compound; space group; case; method; remark; result
HoBi2O4I; P4/mmm; -; PBEsol+SOC; -; magnetic moment 0.5 μB per atom
Au3AgIn3Sb2; I-4m2; -; r²SCAN; -; formation energy from the elements -0.1 eV/atom
Sc3CoIn2; P4/mmm; at 5 GPa; WC; -; mean density of states in a window of roughly ±0.2 eV centred on EF 0.536 states/eV per atom
Pt3AgZn2; P4/mmm; -; LDA; -; volume per atom 14 Å³/atom
Sr2SeI2; R-3m; -; r2SCAN+D3(BJ); -; compression modulus 18 GPa
Li3NbS2Se2; Cmm2; -; r²SCAN; -; formation energy from the elements -1.3 eV/atom
Cr2NbTe6; P-31m; -; LDA; not the ground state; formation energy from the elements -0.2 eV/atom
TiTaCu5Pt; Pmm2; -3.6% biaxial strain in the (001) plane; HISS; -; mean density of states in a window of roughly ±0.2 eV centred on EF 0.460 states/eV per atom
LaCrCl2F4; I4/mmm; +1% biaxial strain in the (001) plane; HSE06; -; magnetic moment 0.4 μB per atom
Pb4Ga4GeS12; P-421c; +1.2% biaxial strain in the (001) plane; PBEsol; -; "strain energy per atom 1.292 meV per atom; average of the two in-plane principal stresses (tension taken as positive) 0.738 GPa"
TiNb; Pmmn; -; HISS+SOC; -; mean density of states in a window of roughly ±0.2 eV centred on EF 1.108 states/eV per atom
vanadium(II) selenide; P6_3/mmc; +2.4% biaxial strain in the (10-10) plane; HSE06; not the ground state; computed bandgap energy 1.5 eV
IrNiCu2; C2/m; -1% biaxial strain in the (100) plane; r²SCAN; -; volume per atom 12 Å³/atom
SiPH6F; R3m; -; r2SCAN+D3(BJ); -; volume per atom 14 Å³/atom
C4H10N2Se4; P21/c; -; rVV10; -; mean density of states in a window of roughly ±0.4 eV centred on EF 0.138 states/eV per atom
HgMnSSe; Cm; -; HSE06; -; mean bond length between the Mn site and its 4 nearest neighbours 2.513 Å